alpha-cristobalite SiO2 (101) surface carrying 4.9 × 10¹⁴ single silanols/cm², band of the Si-O stretch of OH bonded to Si (mixed with the motion of the slab's own bonds; the lower in wavenumber of 2 such; one mode per cell) at the reacting site after the step O-H* + Mo(NtBu)2(NMe2)2 → O-Mo(NtBu)2(NMe2)* + HNMe2, slab model with a cell area of 1.6 nm²
functional: rev-vdW-DF2
remark: not checked against measurements; the product may have lower forms
infrared intensity (per cell, field normal to the surface): 19 km/mol

(2×1) reconstruction of clean Si(001), band of the Ge-Si stretch of SiH2 bonded to C and Ge (one mode per cell) at the reacting site after the step SiH3CH3(g) → SiH2CH3* + H* (at neighbouring atoms of two dimers in one row (bare Si and bare Ge)), slab model with a cell area of 2.4 nm²
functional: r2SCAN+rVV10
remark: not checked against measurements; this method's intensities are noisy on Si and Ge, and weak ones by twofold or more; the product may have lower forms
infrared intensity (per cell, field normal to the surface): 0.2 km/mol